formula; symmetry; system; functional; remark; defect formation energy [eV]
filled skutterudite LaFe₄P₁₂; -; neutral P-on-Fe antisite defect, relative to the pure elements, supercell of 34 atoms; MACE-MPA-0 (machine-learned potential); -; 2.43
lithium aluminum oxide; P4₁2₁2, tetragonal; neutral O vacancy, relative to the pure elements, supercell of 32 atoms; MACE-MPA-0 (machine-learned potential); -; 6.75
MoVS₄; P3̄m1, trigonal; neutral S vacancy (site 4 of 4), relative to the pure elements, supercell of 48 atoms; MACE-MPA-0 (machine-learned potential); doubtful: it includes the strain energy of another functional's geometry; 2.17
cubic scandium nitride; -; neutral Sc vacancy, Sc-rich case, periodic cell with 32 atoms; LDA; doubtful: it includes the strain energy of another functional's geometry; 10.23
PtSeTe; P3m1; neutral Pt-on-Se antisite, 27-atom cell, from the pure elements; PBE; doubtful: it includes the strain energy of another functional's geometry; 0.44
ordered MoS₀.₅Se₁.₅; P3m1, trigonal; neutral Se vacancy (site 3 of 3), relative to the pure elements, supercell of 24 atoms; PBE+D3(BJ); -; 3.08
hP12-tungsten diboride; -; neutral B vacancy (site 1 of 3), B-rich case, periodic cell with 48 atoms; PBE; -; 2.54
Hf4Zr4C3N5; P1; neutral Zr vacancy (site 2 of 4), 32-atom cell, from the pure elements; PBEsol; -; 4.93
Be₅CdO₆; Cm, monoclinic; neutral O vacancy (site 5 of 6), relative to the pure elements, supercell of 36 atoms; MACE-MPA-0 (machine-learned potential); -; 5.50
Hf3Ge2; P4/mbm; neutral Hf vacancy (6-fold site), 30-atom cell, Hf-rich; r2SCAN; -; 3.38
HfZrO4; Pc; neutral O vacancy (site 4 of 4), 24-atom cell, from the pure elements; PBEsol; -; 6.46
K4PtNiH4; P4/mmm; neutral K interstitial, 30-atom cell, from the pure elements; PBE; doubtful: it includes the strain energy of another functional's geometry; 2.18